Simulation summary

## wurtzite AlN (space group P63mc), S on N's site next to Ti on Al's site, charge 0, spin 1, about C3v symmetry, nucleus: N with 4 Al at 1.93 to 1.94 Å and 1 Ti at 2.42 Å, 2.42 Å from the atom with the most spin
DD-PBE0 on HSE06 geometries results
isotropic ¹⁴N hyperfine coupling a: -1.06 MHz
axial ¹⁴N hyperfine coupling b (A∥ = a + 2b): -0.38 MHz
quadrupole coupling eQVzz/h of ¹⁴N: 0.53 MHz
net spin on the atom (in its Voronoi cell): 0.040 electrons

## c-BN, sulfur replacing nitrogen paired with a hydrogen interstitial, charge +1, spin 1/2, about Cs symmetry, nucleus: N with 4 B at 1.53 to 1.57 Å, 3.6 Å from the atom with the most spin, mean of 2 alike
HSE06 hybrid DFT results
remark: this charge is never the stable one
isotropic ¹⁴N hyperfine coupling a: 7.25 MHz
axial ¹⁴N hyperfine coupling b (A∥ = a + 2b): 0.52 MHz
quadrupole coupling eQVzz/h of ¹⁴N: -0.28 MHz
field-gradient asymmetry η: 0.30
net spin on the atom (in its Voronoi cell): 0.010 electrons
net s spin on the atom (in its PAW sphere): 0.002 electrons